Calculated properties

When B19 WIr (Pmma) (+2.25% shear strain between [001] and [100]) is calculated with HSE06 hybrid DFT, the electronic density of states near the Fermi level (within about 0.2 eV) is 0.486 states/eV per atom and the average band velocity magnitude at EF is 6.443 10⁵ m/s. We ran GGA-PBEsol on NbAu2 (P6/mmm) (-1.5% biaxial strain in the (11-20) plane) and found that its electronic density of states near the Fermi level (within about 0.2 eV) is 0.315 states/eV per atom, its total energy per atom referenced to zero strain is 9.592 meV per atom and its avg. in-plane stress (+ = tension) is -6.312 GPa. We ran r2SCAN meta-GGA on Fe₂IrRh₃Pt₃ (Cm, monoclinic) (+1.5% biaxial strain parallel to (010)) (remark: not the ground state) and found that its electronic density of states near the Fermi level (within about 0.2 eV) is 1.060 states/eV per atom, its spin polarization near the Fermi level is -3.08 % and its max. atomic spin moment ms is 3.325 μB. We ran GGA-PBEsol on NbCu3Al (Cmcm) (-1.5% uniaxial strain along [001]) and found that its electronic density of states near the Fermi level (within about 0.2 eV) is 0.461 states/eV per atom, its total energy per atom referenced to zero strain is 0.727 meV per atom and its longitudinal stress in uniaxial tension (+) or compression (−) is -1.317 GPa. When Nb2TaSiGe5 (C2) (+2.4% biaxial strain in the (001) plane) is calculated with r²SCAN+SOC, the electronic density of states near the Fermi level (within about 0.2 eV) is 0.358 states/eV per atom. We ran r2SCAN meta-GGA on Ti₄PdCu (Cmmm, orthorhombic) and found that its electronic density of states near the Fermi level (within about 0.2 eV) is 0.598 states/eV per atom and its energy relative to the P4/mmm phase is 1.73 meV per atom. When NbMoCo₄ (F4̄3m, cubic) is calculated with GGA-PBEsol, the electronic density of states near the Fermi level (within about 0.2 eV) is 1.804 states/eV per atom. When BaGa₂SnO₆ (P4/mmm, tetragonal) is calculated with GGA-PBEsol, the electronic density of states near the Fermi level (within about 0.2 eV) is 0.393 states/eV per atom. We ran r2SCAN meta-GGA on Eu2PtCuAl4 (Amm2) and found that its electronic density of states near the Fermi level (within about 0.2 eV) is 1.148 states/eV per atom, its spin polarization near the Fermi level is 61.98 %, its G_Hill is 40.62 GPa, its VRH-averaged elastic modulus E is 100.1 GPa, its max. atomic spin moment ms is 6.854 μB and its ν_VRH is 0.232. We ran HSE06 hybrid DFT on Sn3SiC2 (P1) (at 5 GPa) and found that its electronic density of states near the Fermi level (within about 0.2 eV) is 0.079 states/eV per atom. We ran N12 on NiAs-type beryllium telluride (P6₃/mmc, hexagonal) and found that its electronic density of states near the Fermi level (within about 0.2 eV) is 0.166 states/eV per atom and its average band velocity magnitude at EF is 5.912 10⁵ m/s. When La₄SbP₂Se (P2/m, monoclinic) (lattice parameters set to La₄AsP₂Se values) is calculated with DFT-LDA, the electronic density of states near the Fermi level (within about 0.2 eV) is 0.287 states/eV per atom.